Computed values

Sr3WO6 in C2/m
functional: r²SCAN
average net Bader charge per Sr atom: 1.62 e
average net Bader charge per W atom: 3.15 e
average net Bader charge per O atom: -1.33 e